Relaxed structures from a DFT study of the etch step (*Si)3Si(CH3) + HF(g) → (*Si)2SiF(CH3) + *SiH (HF breaking the Si-Si back bond) on Si(111), with one H on each top Si atom

They can include metastable forms, forms that only their symmetry keeps from distorting, and reference structures, such as a clean host or a free molecule. Many lattices were held, and may come from another functional. Learned potentials proposed many of the starting structures, and made any amorphous part.

A slab (1 C, 1 F, 21 H and 54 Si atoms), relaxed in r2SCAN+rVV10 with the first 27 atoms held:
77
Lattice="11.531 0 0 -5.7655 9.9861 0 0 0 25" pbc="T T F"
H 1.922 1.11 6
H 5.765 1.11 6
H 9.609 1.11 6
H 0 4.438 6
H 3.844 4.438 6
H 7.687 4.438 6
H -1.922 7.767 6
H 1.922 7.767 6
H 5.766 7.767 6
Si 1.922 1.11 7.496
Si 5.765 1.11 7.496
Si 9.609 1.11 7.496
Si 0 4.438 7.496
Si 3.844 4.438 7.496
Si 7.687 4.438 7.496
Si -1.922 7.767 7.496
Si 1.922 7.767 7.496
Si 5.766 7.767 7.496
Si 0 0 8.28
Si 3.844 0 8.28
Si 7.687 0 8.28
Si -1.922 3.329 8.28
Si 1.922 3.329 8.28
Si 5.766 3.329 8.28
Si -3.844 6.657 8.28
Si 0 6.657 8.28
Si 3.844 6.657 8.28
Si 0 0 10.629
Si -1.92 3.326 10.629
Si 1.923 3.327 10.628
Si 5.767 3.327 10.627
Si 0.003 6.656 10.628
Si 3.845 6.658 10.628
Si 7.684 6.657 10.625
Si -1.922 9.985 10.628
Si 1.923 9.985 10.629
Si 0.003 2.219 11.42
Si 3.846 2.218 11.411
Si 7.689 2.217 11.414
Si -1.924 5.548 11.403
Si 1.926 5.545 11.414
Si 5.764 5.545 11.413
Si -3.844 8.874 11.411
Si 0.001 8.875 11.414
Si 3.845 8.876 11.416
Si 0.006 2.208 13.775
Si 3.845 2.227 13.758
Si 7.689 2.216 13.765
Si 1.946 5.544 13.766
Si 5.752 5.539 13.762
Si -1.936 5.554 13.75
Si -3.846 8.875 13.76
Si 0.001 8.874 13.765
Si 3.847 8.876 13.768
Si 1.936 1.103 14.53
Si 5.764 1.108 14.521
Si 9.609 1.108 14.534
Si -0.002 4.448 14.48
Si 7.682 4.437 14.519
Si -1.923 7.768 14.522
Si 1.924 7.765 14.525
Si 5.768 7.76 14.524
Si 3.849 4.428 14.579
H 1.942 1.089 16.022
H 5.766 1.108 16.017
H 9.61 1.112 16.029
H 7.697 4.44 16.015
H -0.043 4.508 15.987
H -1.926 7.758 16.017
H 1.923 7.768 16.021
H 5.77 7.765 16.019
C 3.867 4.416 16.462
H 4.775 3.927 16.827
H 3.006 3.874 16.865
H 3.849 5.436 16.857
H 0.407 3.396 17.103
F 0.788 2.847 17.753

A slab (1 C, 1 F, 21 H and 54 Si atoms), relaxed in r2SCAN+rVV10 with the first 27 atoms held:
77
Lattice="11.531 0 0 -5.7655 9.9861 0 0 0 25" pbc="T T F"
H 1.922 1.11 6
H 5.765 1.11 6
H 9.609 1.11 6
H 0 4.438 6
H 3.844 4.438 6
H 7.687 4.438 6
H -1.922 7.767 6
H 1.922 7.767 6
H 5.766 7.767 6
Si 1.922 1.11 7.496
Si 5.765 1.11 7.496
Si 9.609 1.11 7.496
Si 0 4.438 7.496
Si 3.844 4.438 7.496
Si 7.687 4.438 7.496
Si -1.922 7.767 7.496
Si 1.922 7.767 7.496
Si 5.766 7.767 7.496
Si 0 0 8.28
Si 3.844 0 8.28
Si 7.687 0 8.28
Si -1.922 3.329 8.28
Si 1.922 3.329 8.28
Si 5.766 3.329 8.28
Si -3.844 6.657 8.28
Si 0 6.657 8.28
Si 3.844 6.657 8.28
Si 0 0 10.626
Si 3.843 0 10.627
Si -1.92 3.328 10.627
Si 1.923 3.328 10.627
Si 5.765 3.331 10.627
Si -3.844 6.657 10.629
Si 0.005 6.656 10.627
Si 3.846 6.657 10.629
Si 1.92 9.983 10.627
Si 0.002 2.22 11.412
Si 3.844 2.219 11.412
Si 7.687 2.216 11.406
Si -1.919 5.547 11.409
Si 1.927 5.546 11.416
Si 5.768 5.546 11.421
Si -3.844 8.877 11.414
Si -0.001 8.874 11.415
Si 3.845 8.877 11.41
Si 0.003 2.218 13.762
Si 3.843 2.234 13.762
Si 7.688 2.204 13.752
Si 1.941 5.541 13.765
Si 5.75 5.549 13.776
Si -1.907 5.553 13.76
Si -3.846 8.879 13.764
Si 0.002 8.874 13.767
Si 3.843 8.874 13.758
Si 1.927 1.112 14.523
Si 5.76 1.109 14.521
Si 9.614 1.106 14.521
Si 0.011 4.437 14.523
Si 7.695 4.433 14.48
Si -1.924 7.77 14.527
Si 1.924 7.763 14.525
Si 5.765 7.775 14.53
Si 3.844 4.435 14.583
H 1.923 1.111 16.019
H 5.774 1.112 16.017
H 9.606 1.108 16.016
H -0.001 4.436 16.019
H 7.744 4.371 15.987
H -1.926 7.762 16.022
H 1.929 7.767 16.02
H 5.754 7.799 16.021
C 3.839 4.425 16.467
H 2.921 3.967 16.847
H 4.688 3.855 16.853
H 3.913 5.441 16.866
H 7.037 5.386 17.036
F 6.628 5.925 17.676

A slab (1 C, 1 F, 21 H and 54 Si atoms), relaxed in r2SCAN+rVV10 with the first 27 atoms held:
77
Lattice="11.531 0 0 -5.7655 9.9861 0 0 0 25" pbc="T T F"
H 1.922 1.11 6
H 5.765 1.11 6
H 9.609 1.11 6
H 0 4.438 6
H 3.844 4.438 6
H 7.687 4.438 6
H -1.922 7.767 6
H 1.922 7.767 6
H 5.766 7.767 6
Si 1.922 1.11 7.496
Si 5.765 1.11 7.496
Si 9.609 1.11 7.496
Si 0 4.438 7.496
Si 3.844 4.438 7.496
Si 7.687 4.438 7.496
Si -1.922 7.767 7.496
Si 1.922 7.767 7.496
Si 5.766 7.767 7.496
Si 0 0 8.28
Si 3.844 0 8.28
Si 7.687 0 8.28
Si -1.922 3.329 8.28
Si 1.922 3.329 8.28
Si 5.766 3.329 8.28
Si -3.844 6.657 8.28
Si 0 6.657 8.28
Si 3.844 6.657 8.28
Si 0.001 0 10.627
Si 3.843 0 10.63
Si -1.92 3.33 10.626
Si 1.924 3.327 10.629
Si 5.765 3.328 10.628
Si -3.844 6.657 10.628
Si 0.002 6.653 10.627
Si 3.844 6.656 10.627
Si 1.923 9.984 10.627
Si 0.001 2.219 11.411
Si 3.845 2.218 11.421
Si 7.69 2.219 11.407
Si -1.921 5.548 11.415
Si 1.925 5.545 11.414
Si 5.765 5.546 11.414
Si -3.844 8.875 11.415
Si 0.001 8.873 11.408
Si 3.846 8.875 11.413
Si 0.001 2.22 13.759
Si 3.835 2.233 13.776
Si 7.7 2.225 13.756
Si -1.92 5.548 13.766
Si 1.935 5.536 13.763
Si 5.754 5.54 13.762
Si -3.845 8.877 13.765
Si 0.002 8.862 13.757
Si 3.846 8.873 13.764
Si 1.916 1.107 14.53
Si 5.772 1.105 14.48
Si 9.614 1.106 14.523
Si 0.004 4.438 14.522
Si 7.685 4.442 14.522
Si -1.924 7.768 14.526
Si 1.926 7.758 14.521
Si 5.768 7.761 14.524
Si 3.847 4.441 14.582
H 1.896 1.104 16.023
H 5.839 1.086 15.987
H 9.612 1.111 16.018
H 0 4.434 16.018
H 7.689 4.431 16.018
H -1.916 7.775 16.022
H 1.92 7.767 16.016
H 5.767 7.766 16.019
C 3.845 4.464 16.465
H 3.787 5.493 16.832
H 2.995 3.903 16.864
H 4.757 4.012 16.863
H 4.611 1.223 17.072
F 3.988 1.372 17.747

A slab (1 C, 1 F, 21 H and 54 Si atoms), relaxed in r2SCAN+rVV10 with the first 27 atoms held:
77
Lattice="11.531 0 0 -5.7655 9.9861 0 0 0 25" pbc="T T F"
H 1.922 1.11 6
H 5.765 1.11 6
H 9.609 1.11 6
H 0 4.438 6
H 3.844 4.438 6
H 7.687 4.438 6
H -1.922 7.767 6
H 1.922 7.767 6
H 5.766 7.767 6
Si 1.922 1.11 7.496
Si 5.765 1.11 7.496
Si 9.609 1.11 7.496
Si 0 4.438 7.496
Si 3.844 4.438 7.496
Si 7.687 4.438 7.496
Si -1.922 7.767 7.496
Si 1.922 7.767 7.496
Si 5.766 7.767 7.496
Si 0 0 8.28
Si 3.844 0 8.28
Si 7.687 0 8.28
Si -1.922 3.329 8.28
Si 1.922 3.329 8.28
Si 5.766 3.329 8.28
Si -3.844 6.657 8.28
Si 0 6.657 8.28
Si 3.844 6.657 8.28
Si 3.849 0.042 10.649
Si 1.915 3.325 10.647
Si 5.761 3.338 10.629
Si 9.598 3.317 10.627
Si 0.037 6.641 10.649
Si 3.847 6.649 10.63
Si -3.782 6.694 10.573
Si 1.909 9.978 10.629
Si 5.749 9.983 10.627
Si 5.842 5.592 11.28
Si -0.013 2.212 11.425
Si 7.67 2.21 11.414
Si -1.911 5.542 11.381
Si -3.843 8.89 11.381
Si -0.012 8.869 11.421
Si 3.828 8.866 11.414
Si 3.836 2.264 11.502
Si 1.956 5.517 11.502
H 4.531 4.826 13.644
Si 5.817 5.575 13.579
Si -2.015 5.527 13.713
Si -3.908 8.803 13.713
Si -0.053 2.188 13.779
Si 7.629 2.185 13.766
Si -0.046 8.849 13.772
Si 3.786 8.842 13.766
Si 3.761 2.189 13.895
Si 1.857 5.49 13.894
Si 1.841 0.992 14.515
Si 9.552 1.075 14.528
Si -0.14 4.426 14.514
Si 7.613 4.41 14.49
Si -1.98 7.732 14.502
Si 5.703 7.712 14.491
Si 5.718 1.073 14.567
Si 1.868 7.741 14.566
Si 3.256 4.097 15.222
F 4.518 4.827 15.949
H 1.807 0.876 16.003
H 9.56 1.079 16.024
H -0.258 4.454 16.003
H 7.591 4.481 15.981
H -1.998 7.721 15.998
H 5.753 7.659 15.981
H 5.788 1.047 16.061
H 1.881 7.813 16.06
H 1.43 3.046 16.657
C 2.366 3.583 16.793
H 3.047 2.95 17.372
H 2.166 4.487 17.377

A slab (1 C, 1 F, 21 H and 54 Si atoms), relaxed in r2SCAN+rVV10 with the first 27 atoms held:
77
Lattice="11.531 0 0 -5.7655 9.9861 0 0 0 25" pbc="T T F"
H 1.922 1.11 6
H 5.766 1.11 6
H 9.609 1.11 6
H 0 4.438 6
H 3.844 4.438 6
H 7.687 4.438 6
H -1.922 7.767 6
H 1.922 7.767 6
H 5.766 7.767 6
Si 1.922 1.11 7.496
Si 5.766 1.11 7.496
Si 9.609 1.11 7.496
Si 0 4.438 7.496
Si 3.844 4.438 7.496
Si 7.687 4.438 7.496
Si -1.922 7.767 7.496
Si 1.922 7.767 7.496
Si 5.766 7.767 7.496
Si 0 0 8.28
Si 3.844 0 8.28
Si 7.687 0 8.28
Si -1.922 3.329 8.28
Si 1.922 3.329 8.28
Si 5.766 3.329 8.28
Si -3.844 6.658 8.28
Si 0 6.658 8.28
Si 3.844 6.658 8.28
Si 3.839 0.04 10.649
Si -1.91 3.316 10.627
Si 1.929 3.336 10.63
Si 5.773 3.324 10.646
Si 3.84 6.648 10.63
Si 7.651 6.642 10.649
Si -0.06 6.691 10.574
Si -5.752 9.978 10.628
Si 1.938 9.982 10.627
Si 1.848 5.59 11.283
Si 0.019 2.21 11.413
Si 7.702 2.21 11.426
Si -1.931 5.541 11.381
Si -3.831 8.869 11.422
Si 0.001 8.888 11.38
Si 3.861 8.865 11.414
Si 3.854 2.262 11.502
Si 5.733 5.517 11.501
Si 1.871 5.577 13.582
H 3.158 4.83 13.652
Si -1.827 5.526 13.713
Si 0.066 8.804 13.713
Si 0.06 2.186 13.765
Si 7.743 2.187 13.78
Si -3.795 8.849 13.774
Si 3.903 8.841 13.765
Si 3.93 2.189 13.895
Si 5.834 5.489 13.894
Si 5.849 0.991 14.516
Si 9.67 1.074 14.527
Si 0.076 4.409 14.49
Si 7.83 4.425 14.516
Si -1.86 7.731 14.503
Si 1.985 7.715 14.491
Si 1.973 1.075 14.566
Si 5.822 7.741 14.566
Si 4.436 4.097 15.222
H 5.885 0.872 16.004
H 9.665 1.078 16.023
H 0.099 4.478 15.981
H 7.949 4.454 16.004
F 3.176 4.825 15.955
H -1.84 7.72 15.998
H 1.936 7.66 15.982
H 1.903 1.049 16.06
H 5.809 7.814 16.06
H 6.262 3.031 16.647
C 5.333 3.579 16.788
H 4.65 2.956 17.375
H 5.55 4.483 17.367
